Computed values

MS1 run on SrScCuTe3 (P21/m), (010) surface, 6.3 Å film finished: calculated minimum direct band gap = 0.786 eV